According to RPA+ on r2SCAN's orbitals, migration of the indium interstitial in 4H-SiC (charge state +1) (remark: this method missed its lab check) has a migration barrier in the (0 0 1) plane of 3.30 eV.
At the RPA+ on r2SCAN's orbitals level, migration of the helium interstitial in monoclinic HfO2 (charge state 0) (remark: this method missed its lab check) shows a migration barrier in the (1 0 0) plane of 1.81 eV.